DFT results

Ba3TaP3O (Pnma) by r2SCAN+rVV10 -> hole effective mass along the c axis 0.59 m_e, mh* along a 1.0 m_e, effective hole mass parallel to b 3.2 m_e
C6H18B3Cl6N3Si3 (R3c) by r2SCAN+rVV10 -> hole effective mass along the c axis 11 m_e
CsPuO4 (P2_1/c) by r²SCAN -> m* of holes at 5° from the a-axis 4.4 m_e, effective hole mass parallel to b 9.6 m_e, hole eff. mass (5° from ab-plane normal) 10 m_e
Sr3Cr2MoO9 (P-3m1) by r2SCAN+U -> effective mass of holes in the a–b plane 3.1 m_e, hole effective mass along the c axis 8.9 m_e
BiRuS (P2_1/c) by r²SCAN -> m* of holes at 9° from the a-axis 0.51 m_e, effective hole mass parallel to b 0.76 m_e, hole eff. mass (9° from ab-plane normal) 1.4 m_e
C16H10O6 (P2_1/c) by r2SCAN+rVV10 -> valence-band hole effective mass at an angle of 6° to c 6.3 m_e, effective hole mass parallel to b 9.1 m_e, hole effective mass at 6 degrees from the direction perpendicular to the bc plane 17 m_e
Rb2K2IrO4 (C2/m) by r²SCAN -> m* of holes at 2° from the a-axis 20 m_e, effective hole mass parallel to b 33 m_e
MgV5O10 (P1) by r2SCAN+U -> effective hole mass 23° away from the [1−10] direction 0.99 m_e, effective hole mass 13° away from the [1−1−1] direction 4.0 m_e, effective hole mass 11° away from the [110] direction 16 m_e
Sr2NiIrO6 (P1) by r2SCAN+U -> valence-band hole effective mass at an angle of 25° to c 3.0 m_e, hole effective mass at 6 degrees from the direction perpendicular to the bc plane 4.4 m_e, hole effective mass mh* at 30° from the b* axis 4.7 m_e
NpO2Br2 (I4/mmm) by r2SCAN+rVV10 -> effective mass of holes in the a–b plane 1.5 m_e, hole effective mass along the c axis 1.7 m_e
C14H15NO2 (Aea2) by r2SCAN+rVV10 -> mh* along a 40 m_e
KZn4AsP2 (R-3m) by r²SCAN -> effective mass of holes in the a–b plane 0.37 m_e, hole effective mass along the c axis 4.6 m_e
RaPdF6 (R-3m) by r²SCAN -> effective mass of holes in the a–b plane 5.6 m_e, hole effective mass along the c axis 12 m_e
YAgF4 (I4_1/amd) by r²SCAN -> effective mass of holes in the a–b plane 8.2 m_e, hole effective mass along the c axis 20 m_e
MgScO(BO3) (Pmc2_1) by r²SCAN -> effective hole mass parallel to b 4.7 m_e, mh* along a 10 m_e, hole effective mass along the c axis 20 m_e
SrMnOS (Pnma) by r²SCAN -> mh* along a 5.2 m_e, effective hole mass parallel to b 8.9 m_e, hole effective mass along the c axis 9.0 m_e